Crystal, Symmetry, Theory, Shear modulus [GPa], Young's modulus [GPa]
CaTb2S4, I-42d, r2SCAN, 40, 102